According to r²SCAN+rVV10, RuO4 adsorbed on a full inhibitor layer of isopropanol (bound by iPrOH → C3H7O* + ½ H2; 3.4 per nm²) on bare (111) face of copper (in-plane cell area 1.48 nm²) (remark: the inhibitors move aside, over an unknown barrier) has a shortest adsorbate–surface O–Cu distance (O of the adsorbate, Cu of the surface) of 1.95 Å, a z-position of the precursor Ru relative to the top heavy atom of the undisturbed layer of -0.8 Å and a net charge of the adsorbed molecule by Bader charge analysis of -2.08 e.